* amorphous HfO2 with 6.7 OH per nm², then modified (OH replaced by Cl: 5.0 per nm²), recoil ejection of HfCl from the surface, kick along the outward normal to the group HfCl as a whole, which has 3 Hf-O and 2 Hf-Cl bonds to the surface and whose Hf lies 2.36 Å below the highest atom, 1.19 nm² cell at 0 K, one trajectory after a recoil of 13.25 eV, the departing fragment being the kicked atoms with any ligands that hung on them, less any that have broken away: r²SCAN molecular dynamics (remark: may be off, as the trajectory didn't conserve energy well; a learned potential made the glass) backward pull on the departing fragment at 200.73 fs 2.60 eV/Å, backward pull on the departing fragment at 265.23 fs 0.18 eV/Å
* initially clean Mo(110) with 3.6 N atoms added per nm², recoil ejection of MoN from the surface, single trajectory, E_recoil = 10.93 eV, whole-group kick of MoN (shared ligands counted) outward along the normal, 10 Mo-Mo + 2 N-Mo anchoring bonds, Mo depth 1.08 Å below the highest atom, 0.84 nm² cell at 0 K, departing fragment = kicked atoms + attached ligands − anything broken off: r²SCAN molecular dynamics backward pull on the departing fragment at 13.41 fs 4.76 eV/Å, backward pull on the departing fragment at 26.56 fs 4.55 eV/Å, backward pull on the departing fragment at 40.89 fs 3.92 eV/Å, backward pull on the departing fragment at 59.49 fs -0.61 eV/Å, backward pull on the departing fragment at 78.94 fs 2.44 eV/Å, backward pull on the departing fragment at 101.29 fs 2.82 eV/Å